Computed values

MACE-MPA-0 (machine-learned potential) predicts that Mg6O5S (P2/m, No. 10) has a formation energy per atom of -2.42 eV per atom. GGA-PBE gives YRu3AlSi (P6_3/mmc, No. 194) a formation energy per atom of -0.51 eV per atom.